According to PBE0-D3(BJ) on r²SCAN+rVV10 geometries, the reaction Hf-O + H2 → Hf-H + H-O of one molecule with one Hf-O bond in a-HfAl$_2$O$_5$ (reaction at one typical 2.11 Å bond, where the attacked Hf has 8 O ligands and the departing O binds 2 Al and 1 Hf at 106° and 113° to that bond) (remark: not checked against measurements; a learned potential made the glass; other bonds change too; the search is unsure in glasses with a metal) has a reactant complex energy with respect to the isolated molecule and the empty glass of 1.22 eV.

According to r²SCAN+rVV10, the reaction Ge-O + NH3 → Ge-NH2 + H-O of one molecule with one Ge-O bond in a-GeO$_2$ (local geometry of one site selected for a low transition state: Ge–O 1.77 Å, Ge–O–Ge 114°, 4 O nearest neighbours at the attacked Ge, 2 Ge at the leaving O) (remark: not checked against measurements; a learned potential made the glass) has a reactant complex energy with respect to the isolated molecule and the empty glass of -0.76 eV.

According to r²SCAN on r²SCAN+rVV10 geometries, the reaction Si-Si + HCl → Si-Cl + H-Si of one molecule with one Si-Si bond in SiOₓ (amorphous, x = 1.5, cell formula Si$_{44}$O$_{66}$) (for a typical Si–Si bond of 2.33 Å, with 3 O and 1 Si neighbors on the attacked atom and 1 O and 3 Si on the leaving atom, whose other bonds make angles of 104°, 108° and 114° with this bond) (remark: not checked against measurements; the glass is a bond-switching model) has a reactant complex energy with respect to the isolated molecule and the empty glass of 0.04 eV.

According to PBE0-D3(BJ) on r²SCAN+rVV10 geometries, the reaction Ti-O + CH3OH → Ti-OCH3 + H-O of one molecule with one Ti-O bond in a-TiO$_2$ (bond selected as typical, Ti–O distance 1.97 Å, first shell of 6 O for the attacked Ti and 3 Ti for the leaving O, Ti–O–Ti angles involving the bond 102°, 145°) (remark: not checked against measurements; a learned potential made the glass; other bonds change too; the search is unsure in glasses with a metal) has a reactant complex energy with respect to the isolated molecule and the empty glass of 1.47 eV.

At the rev-vdW-DF2 on r²SCAN+rVV10 geometries level, the reaction La-O + H2 → La-H + H-O of one molecule with one La-O bond in amorphous LaAlO3 (at one 2.4 Å bond picked for a low transition state, with the attacked La bonded to 7 O, and the leaving O to 1 Al and 2 La at angles of 102° and 125° to the bond) (remark: not checked against measurements; a learned potential made the glass; the search is unsure in glasses with a metal) shows a reactant complex energy with respect to the isolated molecule and the empty glass of 0.37 eV.

At the r²SCAN on r²SCAN+rVV10 geometries level, the reaction P=O + H2 → P(H)-OH of one molecule with one P=O bond in borophosphosilicate glass (Si$_{28}$B$_6$P$_4$O$_{75}$, B:P:Si = 3:2:14) (reaction at one representative 1.45 Å bond, the attacked phosphorus lying 1.45, 1.57, 1.57 and 1.58 Å from its four bonded O atoms, the double-bonded oxygen joined to 1 P) (remark: not checked against measurements; the glass is a bond-switching model) shows a reactant complex energy with respect to the isolated molecule and the empty glass of -0.02 eV.

At the PBE0-D3(BJ) on r²SCAN+rVV10 geometries level, the reaction Si-N + HBr → Si-Br + H-N of one molecule with one Si-N bond in a-SiOCN (11 at.% H, Si$_{40}$O$_{40}$N$_{18}$C$_{10}$H$_{14}$ supercell) (for one 1.75 Å Si–N bond giving a low transition state and a low product, where the attacked Si has 2 O and 2 N nearest neighbours and the leaving N has 3 Si at 125° and 126° to the bond) (remark: not checked against measurements; the glass is a bond-switching model) shows a reactant complex energy with respect to the isolated molecule and the empty glass of -0.63 eV.

According to r²SCAN on r²SCAN+rVV10 geometries, the reaction Si-C + HBr → Si-Br + H-C of one molecule with one Si-C bond in organosilicate glass (SiCOH) with CH2 as a quarter of its bridges (modelled as Si32C16O48H32) (at one 1.87 Å bond picked for a low transition state, with the attacked Si bonded to 2 O and 2 C, and the leaving C to 2 H and 2 Si at angles of 108°, 108° and 120° to the bond) (remark: not checked against measurements; the glass is a bond-switching model) has a reactant complex energy with respect to the isolated molecule and the empty glass of 0.11 eV.